Calculated properties

(-111)-oriented monoclinic HfO2 after surface hydroxylation (2.3 × 10¹⁴ terminal and 2.3 × 10¹⁴ bridging OH groups/cm²), surface Hf atom (bonded to 6 O, and to O of the adsorbate; 1.5 Å below the adsorbate-free surface's top heavy atom; one of 2 alike) beside intact adsorbed Hf(OiPr)4, areal coverage of 0.57 per square nanometer / HSE06 ΔSCF on r2SCAN+rVV10 geometries (remark: its lab check passed, but had no case like this; less sure for a transition metal in a compound) / core-level Hf 4f7/2 binding-energy shift (relative to the substrate's own line) 0.04 eV